DFT results

Task: estimate the DFT-PBEsol result for iron interfacial diffusion at the coincidence-lattice interface of Cu(111) against Si3N4(0001) in its β phase (9:1 lattice match, 0° rotation, strains of -0.3% and -0.3% in Si3N4) (remark: the same calculation in r2SCAN missed its lab check; an idealized interface).
Answer: Em of the substitutional Fe–Cu vacancy pair along [-101] 1.31 eV and Em of the substitutional Fe–Cu vacancy pair along [1-21] 1.31 eV